DFT results

layered perovskite SRO214, Fe_Ru, site fraction 1/5 by DFT (PBEsol) → electron spin polarization in an energy window around EF 8.29 %
orthorhombic Ga2In3AsSb4 in Imm2 by AM05 (remark: doubtful: it includes the strain energy of another functional's geometry) → ΔHf -0.13 eV per atom